amorphous In-Zn-O with In:Zn = 2:1, O atom (bonded to 1 In and 3 Zn at 1.94 to 2.30 Å), defect-free, quenched sample 5 by HSE06 on r2SCAN geometries (remark: such values missed their lab check; a learned potential made the glass) -> quadrupole coupling C_Q of ¹⁷O -2.20 MHz
exit-channel complex of the protolysis RuF5(g) + HI(g) → RuF4I(g) + HF(g), quartet by ωB97X-D3(BJ) -> entropy at 298 K and 1 bar relative to the separated reactants -100.6 J/(mol K), total Hirshfeld charge on the first reactant's atoms -0.35 e, net spin population on the first reactant's atoms 2.87
surface reaction SiH2I2* → SiH2I* + I* over NiSi(111) (Ni/Si termination) at an acac coverage of 1.9 per nm², 1.54 nm² cell, acac: acetylacetonate by harmonic transition-state theory on optB88-vdW//rev-vdW-DF2 (remark: the same calculation in rev-vdW-DF2 missed its lab check on clean surfaces' barriers; any barrier to entering the layer is left out; no saddle was found on the path) -> log10 of the reaction probability per collision from the gas (300 °C, if the layer doesn't block it) 0.0
prereaction complex for the ligand exchange Mo(CH3)3F3(g) + Al(CH3)3(g) → Mo(CH3)4F2(g) + Al(CH3)2F(g), singlet by ωB97X-D3(BJ) -> Al-F distance (bond that the reaction forms) 1.94 Å, Al-F Mayer bond order (bond that the reaction forms) 0.33
amorphous In-Zn oxide (In:Zn = 1:3), O atom (bonded to 3 Zn at 1.90 to 1.94 Å), defect-free, quenched sample 5 by HSE06 on r2SCAN geometries (remark: such values missed their lab check; a learned potential made the glass) -> quadrupole coupling C_Q of ¹⁷O 3.58 MHz
β-gallium(III) oxide (C2/m, No. 12), native oxygen interstitial next to the hydrogen interstitial, net spin 1 μB at charge 0 and 0 μB at charge -1, in a metastable form at charge -1 by HSE06 (remark: one charge is never the lowest (negative U); the host also self-traps holes; such barriers missed their lab check, and real ones can be far lower) -> Marcus capture barrier (hole capture at charge -1) 0.04 eV
Si3Ge (P-4m2) with Bi on 3.12% of the Ge sites (3.8×10²⁰ cm⁻³), ordered alloy, periodic array of neutral dopants, at the undoped r2SCAN lattice, no spin-orbit coupling by HSE06 on r2SCAN geometries (remark: not checked against measurements) -> energy of the conduction valley at 0.33 of the way from Γ to Z relative to the band edge (undoped host) 0.180 eV, change on doping in the energy of the conduction valley at 0.33 of the way from Γ to Z relative to the band edge 0.099 eV
elementary step SiH3Cl* → SiH3* + Cl* on TaSi2(10-12) (Si termination) with N(CH3)2 pre-adsorbed at 3.9 per nm², 1.53 nm² cell by rev-vdW-DF2 (remark: this method missed its lab check on clean surfaces' barriers; the surface itself rearranges; the layer rearranges into a higher form than its reference, and a lower one may exist) -> reverse activation barrier from the separately adsorbed products 1.47 eV
SnO2 (P42/mnm), rutile-type structure, in shear on (010) along [001], other stresses relaxed by r2SCAN (remark: this method missed its lab check; another distortion may set in much earlier) -> ideal shear strength (first peak of the true stress) 23.1 GPa, ratio of the ideal strength to the shear modulus 0.232
Ta substituted for Ti at the (131) twin boundary in TiSi2 (C54 structure), 1.37 solute atoms per nm², with a the shortest axis and c the longest by r2SCAN (remark: the solute's site lies off the boundary plane) -> shortest Ta-Si distance 2.58 Å, shortest Ta-Ti distance 3.15 Å, Bader charge of the Ta solute 0.90 e, expansion normal to the boundary, relative to the clean one 0.02 Å
clean GaSb(110), etch step *SbH + HF(g) → F (on 1 Ga) + *SbH-H (HF splitting its H-F bond; once the site has reacted with 1 HF), 1.58 nm² cell by transition-state theory on r2SCAN+rVV10 (remark: not checked against measurements) -> log10 of the rate of crossing the barrier in s⁻¹ (from the gas at 1 Torr, per free site, 250 °C) 0.6, log10 of the rate of crossing the barrier in s⁻¹ (from the gas at 1 Torr, per free site, 600 °C) 1.6, log10 of the rate constant of crossing the barrier in s⁻¹ (from the adsorbed state, 25 °C) -2.2, log10 of the rate constant of crossing the barrier in s⁻¹ (from the adsorbed state, 250 °C) 4.4, log10 of the rate constant of crossing the barrier in s⁻¹ (from the adsorbed state, 600 °C) 8.0
gaseous TaCl4(Me-amd), name: tetrachloro(N,N'-dimethylacetamidinato)tantalum by ωB97M-V//ωB97X-D3(BJ) (remark: not checked against measurements) -> vertical ionization energy 8.82 eV, adiabatic ionization energy 8.28 eV, vertical electron affinity 1.76 eV, adiabatic electron affinity 2.03 eV, anion vertical detachment energy 2.26 eV
WC-type TaN with Si substituted on Ta sites at the (10-12) twin boundary, substituting on the most compressed Ta site, one solute atom per 0.69 nm² by r2SCAN (remark: not checked against measurements) -> segregation energy from a substitutional site in bulk TaN (negative if bound) -0.06 eV
AlN (0001) face with adsorbed fluorine (F/top-layer Al atomic ratio = 0.75), surface F atom (bonded to Al; level with the adsorbate-free surface's top heavy atom; one of 5 alike) beside intact adsorbed SiCl4, coverage 1.00 per nm² by r2SCAN on r2SCAN+rVV10 geometries (remark: the slab has an unscreened polarization field; at best metastable, as a reacted form is lower; a bond of the surface opens) -> Bader charge of F (ground state) -0.85 e, Bader charge of F (with the core hole, counting its charge) 0.00 e, range of the initial-state F 1s shifts over the like atoms (highest less lowest) 0.15 eV
zircon-type hafnium silicate, hydrogen interstitial next to a lanthanum dopant on a hafnium site, charge -1, spin 1/2, about C1 symmetry, nucleus: Hf with 8 O at 2.10 to 2.40 Å, 4.07 Å from the atom with the most spin by DD-PBE0 on HSE06 geometries (remark: this charge is never the stable one; the isotropic part lacks core polarization) -> isotropic ¹⁷⁷Hf hyperfine coupling a 20.0 MHz, axial ¹⁷⁷Hf hyperfine coupling b (A∥ = a + 2b) 1.61 MHz
Ni2Al3 (P-3m1), Zn migration by the vacancy mechanism, on Al's site, paired with a vacancy of Al by r2SCAN -> Bader charge of Zn (in the lowest state) -0.05 e, magnetic moment of Zn (in the lowest state) 0 μB, relaxation volume (in the lowest state) -5.3 Å³, shortest Zn-Ni distance (in the lowest state) 2.46 Å, shortest Zn-Al distance (in the lowest state) 2.66 Å
hydroxylated wurtzite ZnO(0001), with 5.6 bridging OH per nm², adsorbed product of the step OH* + EtOH → OEt* + H2O, coverage 0.92 per nm² by r2SCAN on r2SCAN+rVV10 geometries (remark: the slab has an unscreened polarization field; the product may have lower forms) -> shift of the vacuum level by the adsorbate (relative to the adsorbate-free surface) 0.14 eV
polar orthorhombic (Pca21) HfO2 with Ca on 3.12% of the cation sites and W on 3.12% of the cation sites, stress-free, one quasi-random Hf30CaWO64 cell, uniform polarization reversal through the tetragonal structure by PBEsol (remark: the same calculation in r2SCAN+rVV10 missed its lab check; probably an upper bound; real films switch at far lower fields) -> intrinsic coercive field from the path's steepest slope (forward) 15.4 MV/cm, intrinsic coercive field from the path's steepest slope (backward) 13.1 MV/cm
fluorinated α-Al2O3(1-102) slab with 8.2 terminal plus 8.2 bridging F/nm², surface Al atom (bonded to 3 F, and to Cl of the adsorbate; 0.4 Å above the adsorbate-free surface's top heavy atom) beside reacted HfCl4 (split into Cl3Hf (on F) and Cl (on Al)), coverage 0.82 per nm² by PBEsol ΔSCF on r2SCAN+rVV10 geometries (remark: its lab check passed, but had no case like this; the surface is metastable, as it has a lower form; its calibration, in a metal, may not carry over; other products may be lower) -> core-level Al 2p3/2 binding energy (from the vacuum level of the adsorbate-free surface, calibrated to one measured line) 84.42 eV
carbon (C) (Fd-3m, No. 227), substitutional magnesium next to substitutional boron, charge 0, spin 1/2, about Cs symmetry, nucleus: C with 3 C at 1.48 to 1.50 Å and 1 Mg at 1.92 Å, with the most spin by HSE06 -> principal ¹³C hyperfine value (smallest in size) 27.9 MHz, principal ¹³C hyperfine value (middle in size) 28.2 MHz, principal ¹³C hyperfine value (largest in size) 200 MHz, core-polarization part of the isotropic ¹³C hyperfine coupling -67.2 MHz
tetragonal STO (I4/mcm, No. 140), osmium dopant on a titanium site, charge +2, spin 1, about C1 symmetry, nucleus: Sr with 12 O at 2.66 to 2.88 Å, 3.42 Å from the atom with the most spin, mean of 2 alike by DD-PBE0 on HSE06 geometries (remark: some of the distortion may be the host's own) -> quadrupole coupling eQVzz/h of ⁸⁷Sr 9.67 MHz, net spin on the atom (in its Voronoi cell) 0.002 electrons
zinc-blende SiGe (F-43m), P on Ge's site next to interstitial O, an ordered alloy, charge 0, spin 1/2, about Cs symmetry, nucleus: P with 1 O at 1.59 Å and 3 Si at 2.31 to 2.32 Å, part of the defect and with the most spin by DD-PBE0 on HSE06 geometries (remark: this charge is never the stable one; probably depends on the cell's size; sensitive to the k-mesh; the isotropic part lacks core polarization) -> isotropic ³¹P hyperfine coupling a 328 MHz, axial ³¹P hyperfine coupling b (A∥ = a + 2b) 27.2 MHz
W(CH3)6 + Si2H6 → W(SiH3)(CH3)5 + SiH3CH3 (silylation, gas phase) by ωB97X-D3(BJ) -> W-Si distance (new bond in the first product) 2.51 Å, W-Si Mayer bond order (new bond in the first product) 0.98, Hirshfeld charge on the W in the first product 0.53 e, Si-C distance (new bond in the second product) 1.87 Å, Si-C Mayer bond order (new bond in the second product) 1.10, Hirshfeld charge on the Si in the second product 0.31 e
O vacancy close to the Si(001)/HfO2 interface, 6.5 Å into the amorphous HfO2 from interface 1, the upper (001) face of Si against HfO2, total charge 0, reaction: the O vacancy + H2 → 2 H on its cations by HSE06 (remark: one path at one site in one model; the H2 is bound to the site; a doubtful saddle; no saddle lies above both ends; not checked against measurements) -> reverse barrier 2.01 eV